Carbon substituting for oxygen neighboring niobium substituting for hafnium (C_{O}–Nb_{Hf}) in baddeleyite-type HfO₂ (lowest-energy configuration for each charge state) was studied in HSE06 (remark: the supercell may bias an open shell's anisotropy; not checked against measurements), where its slope of defect formation energy vs. (001) biaxial tensile strain, charge state +2, Fermi level at VBM equals 31 meV/% and its strain derivative of the defect formation energy under uniaxial tension along [100], charge state +2, Fermi level at the VBM equals 44 meV/%.
Within r2SCAN molecular dynamics, one impact of a neutral 25 eV Xe atom on a-SiO₂ with surface Si–CH₃ groups (4.1 nm⁻²) (incidence along the normal, b = 1.28 Å to H at height 1.7 Å above the top and b = 1.40 Å to C at height 0.8 Å above the top, aimed 0.1 Å from the highest Si atom, slab at 0 K, depths referenced to the host's highest atom, positive below, negative above) (remark: the total energy wasn't well conserved; one trajectory, not a mean; a learned potential made the glass) is found to have a projectile kinetic energy at 1.3 fs of 25.01 eV, a projectile kinetic energy at 11.8 fs of 24.94 eV, a projectile kinetic energy at 22.3 fs of 24.49 eV, a projectile kinetic energy at 32.8 fs of 23.11 eV, a projectile kinetic energy at 44.8 fs of 20.29 eV and a projectile kinetic energy at 56.8 fs of 15.02 eV.